Computed values

Bi₄O₈PbSr (Cm, #8), in the BaSrBi₄O₈ lattice by r2SCAN+D3(BJ) -> mean nearest-neighbour (NN) spacing 2.131 Å, average distance from the Pb site to its 7 nearest neighbors 2.679 Å
inverse spinel Fe₃O₄, +4.5% shear, axes [110] and [001] by DFT (r2SCAN) (remark: doubtful: the cells may differ in a second way, such as a distortion that only some of them made, so their differences needn't come from the stated change) -> mean nearest-neighbour (NN) spacing 1.923 Å, d_min(O–first shell) 1.874 Å, longest O bond length in the first coordination shell 2.059 Å
chalcopyrite CdP₂Si, uniaxial strain ∥ [110]: -2.4%, transverse dimensions constant by hybrid DFT (HSE06) -> mean nearest-neighbour (NN) spacing 2.310 Å, d_min(Cd–first shell) 2.534 Å, longest Cd bond length in the first coordination shell 2.551 Å
AsCrSe₄ (C2/m, #12), 120° spiral spin structure by rev-vdW-DF2 -> mean nearest-neighbour (NN) spacing 2.501 Å
AlGaMn₂N (P4/mmm, #123), in the Mn₂RuGaN lattice by DFT (PBEsol) -> mean nearest-neighbour (NN) spacing 2.046 Å, average distance from the Al site to its 2 nearest neighbors 2.012 Å
Ba₃O₂₄Sr₅Ti₈ (P4/mmm, #123), ε_biax = +3% in the (110) plane, all other strains zero by DFT (r2SCAN) -> mean nearest-neighbour (NN) spacing 2.096 Å, d_min(Sr–first shell) 2.757 Å, longest Sr bond length in the first coordination shell 2.931 Å
Al2B5N4P3 (R3m), on the lattice of Al2B5N4As3 by r2SCAN+rVV10 -> mean nearest-neighbour (NN) spacing 1.749 Å, average distance from the P site to its first coordination shell 1.948 Å
Ga₂Se₂Te (R3m, #160), in the Sb₂Se₂Te lattice by r2SCAN+rVV10 -> mean nearest-neighbour (NN) spacing 2.722 Å, average distance from the Ga site to its 6 nearest neighbors 2.810 Å
HfS₆VZr (P3m1, #156), +6.75% shear, axes [112̄0] and [11̄00] by rev-vdW-DF2 -> mean nearest-neighbour (NN) spacing 2.448 Å, longest S bond length in the first coordination shell 2.664 Å
AsIn₃PSb (Pm, #6), uniaxial strain ∥ [100]: -3.6%, transverse dimensions constant by DFT (r2SCAN) -> mean nearest-neighbour (NN) spacing 2.598 Å, d_min(Sb–first shell) 2.746 Å, longest Sb bond length in the first coordination shell 2.790 Å
HgGaCl4 (P-1), +2.4% uniaxial strain along [100], other dimensions held by HSE06+D3 -> mean nearest-neighbour (NN) spacing 2.238 Å, d_min(Hg–first shell) 2.497 Å, longest Hg bond length in the first coordination shell 2.574 Å
CaAgTeF (P4/nmm), +1% uniaxial strain along [001], other dimensions held by hybrid DFT (HSE06) -> mean nearest-neighbour (NN) spacing 2.663 Å, d_min(Ca–first shell) 2.421 Å, longest Ca bond length in the first coordination shell 2.421 Å
GeHf₂O₈Sn (I4̄m2, #119), +1.5% shear, axes [110] and [001] by DFT (r2SCAN) -> mean nearest-neighbour (NN) spacing 1.883 Å, d_min(Ge–first shell) 1.756 Å, longest Ge bond length in the first coordination shell 1.762 Å
CdCu₂S₂Se₂Si (C2, #5), +1.5% shear, axes [100] and [010] by hybrid DFT (HSE06) -> mean nearest-neighbour (NN) spacing 2.277 Å, d_min(Se–first shell) 2.286 Å, longest Se bond length in the first coordination shell 2.655 Å
Ag₃Pd₄Sn₂ (C2/m, #12), in the Pd₄Cu₃Sn₂ lattice by DFT (PBEsol) -> mean nearest-neighbour (NN) spacing 2.666 Å, average distance from the Ag site to its 12 nearest neighbors 2.757 Å
Sr4AuZn3 (Pmm2), -3% biaxial strain in the (001) plane, other dimensions held by DFT (r2SCAN) -> mean nearest-neighbour (NN) spacing 2.948 Å, d_min(Au–first shell) 2.666 Å, longest Au bond length in the first coordination shell 2.666 Å